First-principles data

We ran r²SCAN shifted to the HSE06 gap on Li2CoSnS4 (Pc) and found that its long-wavelength refractive index is 2.16, its electronic contribution to the dielectric constant is 4.66, its 589 nm refractive index is 2.25, its Δn(λ → ∞) is 0.029, its double refraction for 589 nm light is 0.039 and its constringence is 15.